Computed values

Crystal; Space group; Method; Result; experiment
Sn2SSe; R-3m; DFT (PBEsol); "theoretical density 5.790 g/cm³; avg. NN distance rNN 2.903 angstrom; cell length a 4.137 angstrom; lattice parameter c 20.22 angstrom; ⟨dNN⟩ (Sn site, 6-fold coordination) 2.924 angstrom"; -
Ag2AuBi; F-43m; DFT (PBE); "theoretical density 12.16 g/cm³; avg. NN distance rNN 3.021 angstrom; cell length a 6.977 angstrom; ⟨dNN⟩ (Ag site, 8-fold coordination) 3.021 angstrom"; -
BaCaO6Ti2; P4/mmm; DFT (PBE); "theoretical density 4.935 g/cm³; avg. NN distance rNN 2.122 angstrom; cell length a 3.963 angstrom; lattice parameter c 7.909 angstrom; ⟨dNN⟩ (Ba site, 12-fold coordination) 2.854 angstrom"; -
KEuHfCrO6; F-43m; DFT (PBEsol); "theoretical density 7.181 g/cm³; avg. NN distance rNN 2.064 angstrom; cell length a 7.823 angstrom; ⟨dNN⟩ (Cr site, 6-fold coordination) 1.866 angstrom"; -
Se3Sn2Zn; P-3m1; DFT (r2SCAN); "theoretical density 6.140 g/cm³; avg. NN distance rNN 2.858 angstrom; cell length a 4.087 angstrom; lattice parameter c 10.09 angstrom; ⟨dNN⟩ (Se site, 6-fold coordination) 2.902 angstrom"; -
LiLaSb2O7; I-4m2; DFT (r2SCAN); "theoretical density 5.575 g/cm³; avg. NN distance rNN 2.030 angstrom; cell length a 3.892 angstrom; lattice parameter c 19.71 angstrom; ⟨dNN⟩ (Sb site, 5-fold coordination) 1.975 angstrom"; -
Na; Im-3m; DFT (PBEsol); "theoretical density 1.050 g/cm³; avg. NN distance rNN 3.614 angstrom; cell length a 4.173 angstrom; ⟨dNN⟩ (Na site, 8-fold coordination) 3.614 angstrom"; density = 970 kg/m³, or 0.97 g/cm³ (at STP), a = 4.3 Å (298 K)
Zn2SSe; P3m1; DFT (PBE); "theoretical density 4.587 g/cm³; avg. NN distance rNN 2.391 angstrom; cell length a 3.948 angstrom; lattice parameter c 6.484 angstrom; ⟨dNN⟩ (Zn site, 4-fold coordination) 2.423 angstrom"; -
InAlMgO4; R3m; DFT (PBE); "theoretical density 4.738 g/cm³; avg. NN distance rNN 1.961 angstrom; cell length a 3.316 angstrom; lattice parameter c 25.41 angstrom; ⟨dNN⟩ (Mg site, 4-fold coordination) 1.987 angstrom"; -
Al4CdO8Zn; F-43m; DFT (r2SCAN); "theoretical density 4.905 g/cm³; avg. NN distance rNN 1.936 angstrom; cell length a 8.243 angstrom; ⟨dNN⟩ (Al site, 6-fold coordination) 1.928 angstrom"; -
zinc-blende GeSn; -; DFT (PBE); "theoretical density 5.290 g/cm³; avg. NN distance rNN 2.692 angstrom; cell length a 6.217 angstrom; closest interatomic contact involving tin 2.692 angstrom"; -
GaO6Sc3; R3; DFT (PBEsol); "theoretical density 4.494 g/cm³; avg. NN distance rNN 2.009 angstrom; cell length a 5.245 angstrom; lattice parameter c 13.99 angstrom; ⟨dNN⟩ (Sc site, 6-fold coordination) 2.119 angstrom"; -